| crystal | symmetry | theory | net spin moment [μ_B/atom] |
|---|---|---|---|
| Co7Ni8Ga | I4/mmm | r²SCAN | 1.13 |